Calculated properties

compound, symmetry, method, remark, result
V2GaB, "Cmcm, #63", r²SCAN, the magnetic order is undecided, "max. atomic moment 0.81 Bohr magnetons; magnetization 0.00 T; spin polarization ratio at the Fermi energy (absolute value) 0.0 %; lowest energy among non-FM spin configurations, referenced to FM -2 meV per magnetic atom"
K2MgPdF6, "Pmma, #51", r²SCAN, -, max. atomic moment 1.42 Bohr magnetons; magnetization 0.16 T